bismuth chloride (space group R32) by r2SCAN+D4 => mean electron mass 0.67 electron masses
thallium(I) telluride (space group P6₃/mmc) by r2SCAN+rVV10 => energy of formation -0.27 eV per atom [measured: Tl2Te (C2/c): formation enthalpy = -80.3 kJ/mol (298 K)]
CsTl(NO₃)₂ (space group R3m) by HSE06 => computed band gap 4.91 eV
GeAsTe (space group R-3m) by vdW-DF3-opt2 => energy of formation -0.03 eV per atom
HP-Bi2O3 (space group P31c) by r2SCAN => density 9.64 g/cm³, energy above competing phases 35 meV/atom, cohesive energy 3.87 eV/atom [measured: Bi2O3 (P21/c): cohesive energy = 1735.6 kJ/mol (298 K, enthalpy of atomisation at 298.15 K); Bi2O3 (α (bismite), P21/c): density = 9.371 g/cm³ (298 K, X-ray density)]
ReAlSi (space group C2/m) by r2SCAN => net moment 0.00 μB per atom
Li₂LaSe₂I (space group P-3m1) by r2SCAN => energy of formation -1.77 eV per atom
Rb3OBr (space group Pm-3m) by the Wannier-Mott model (on r2SCAN's masses and permittivity) => binding energy of the exciton by the Wannier-Mott model 0.461 eV, radius of the exciton by the Wannier-Mott model 5.5 Å
Sc₂RhIr (space group Fm-3m) by r2SCAN => phonon-limited resistivity at 300 K along the best direction in r2SCAN 4.48 μΩ cm, ratio of the highest to the lowest resistivity by direction in r2SCAN 1, phonon-limited resistivity at 77 K by Ziman's formula in r2SCAN 0.62 μΩ cm, rise of the phonon-limited resistivity with temperature at 300 K in r2SCAN 0.375 % per K, Drude lifetime of the electrons at 300 K in r2SCAN 76.5 fs, plasma energy in r2SCAN 3.78 eV
LaC₈ (space group P6/mmm) by PBEsol, fully quasi-harmonic => mean linear thermal expansion at 300 K in the full quasi-harmonic approximation by PBEsol 2.3 10⁻⁶/K
LiPt₂Ga (space group I4/mmm) by PBEsol with the coupling to phonons => Sommerfeld coefficient γ 2.32 mJ/(mol K²)
CrSI (space group F-43m) by r2SCAN+rVV10 => energy of formation -0.81 eV per atom